DFT results

Compound, Case, Functional, Remark, Formation energy per atom relative to the bulk metal [eV], E_b = (E_slab + n E_atom − E_cluster/slab)/n [eV], Fragmentation energy into adsorbed clusters of 3 and 2 atoms [eV]
"W_5 on bare Si(100)-p(2×2) featuring buckled surface dimers, no passivation", "lowest form found, unreacted with the surface", r²SCAN+rVV10, "this method missed its lab check; an atom lies within the surface; a larger cell may hold a lower, longer shape; rests on an intact structure that is metastable against reacting with the surface; the flat form isn't level", 2.02, 6.34, 1.29